DFT results

At the r²SCAN (on a learned potential's structures, which DFT didn't relax again where its forces were small, with any size correction from that potential's own relaxations) level, Ca3PbS4 (Pmmm) shows a migration barrier for vacancy-mediated Ca diffusion of 1.54 eV.